rev-vdW-DF2 gives Nb4AgPd (Cmmm) (remark: doubtful: it includes the strain energy of another functional's geometry) an energy of mixing from Nb2Pd and Nb2Ag in the Fmmm structure of -2.511 meV/atom.